PBEsol on HSE06 geometries gives C on N's site next to Ge on Al's site in wurtzite AlN (P63mc) (charge -1, spin 1/2, about Cs symmetry, nucleus: Al with 4 N at 1.87 to 1.91 Å, 2.95 Å from the atom with the most spin, mean of 2 alike) (remark: this charge is never the stable one; the isotropic part lacks core polarization) an isotropic ²⁷Al HFCC of -5.73 MHz and a ²⁷Al anisotropic hyperfine constant b (A∥ = a + 2b) of 1.34 MHz.

r²SCAN on HSE06 geometries gives Ga on Al's site next to a vacancy of Al in θ-Al2O3 (C2/m) (charge -2, spin 1/2, on the Al site with 4 O at a mean 1.77 Å and the Al site with 4 O at a mean 1.77 Å, about C1 symmetry, nucleus: Al with 6 O at 1.81 to 2.09 Å, part of the defect, 6.33 Å from the atom with the most spin) (remark: the isotropic part lacks core polarization) an isotropic ²⁷Al HFCC of -0.17 MHz and a ²⁷Al anisotropic hyperfine constant b (A∥ = a + 2b) of 0.07 MHz.

HSE06 hybrid DFT gives a lanthanum-for-zirconium substitution neighboring an aluminum-for-hafnium substitution (La_Zr–Al_Hf) in HZO (#7) (polar orthorhombic phase, Hf and Zr in alternate (001) planes, charge -1, spin 1/2, about C1 symmetry, nucleus: Al with 5 O at 1.84 to 1.98 Å, part of the defect, 1.87 Å from the atom with the most spin) (remark: this charge is never the stable one; the isotropic part lacks core polarization) an isotropic ²⁷Al HFCC of -10.4 MHz and a ²⁷Al anisotropic hyperfine constant b (A∥ = a + 2b) of 1.00 MHz.

r²SCAN on HSE06 geometries gives Al on Ge's site in alpha-quartz GeO2 (P3121) (charge 0, spin 1/2, about C1 symmetry, nucleus: Al with 4 O at 1.70 to 1.87 Å, part of the defect, 1.87 Å from the atom with the most spin) (remark: HSE06, which gave the structure, may spread the hole too far; the isotropic part lacks core polarization) an isotropic ²⁷Al HFCC of -26.6 MHz and a ²⁷Al anisotropic hyperfine constant b (A∥ = a + 2b) of 0.51 MHz.

PBEsol on HSE06 geometries predicts that a cadmium-for-gallium substitution neighboring an aluminum-for-gallium substitution (Cd_Ga–Al_Ga) in wurtzite gallium nitride (charge 0, spin 1/2, about Cs symmetry, nucleus: Al with 4 N at 1.85 to 1.91 Å, part of the defect, 3.38 Å from the atom with the most spin) (remark: the isotropic part lacks core polarization) has an isotropic ²⁷Al HFCC of -1.80 MHz and a ²⁷Al anisotropic hyperfine constant b (A∥ = a + 2b) of -0.28 MHz.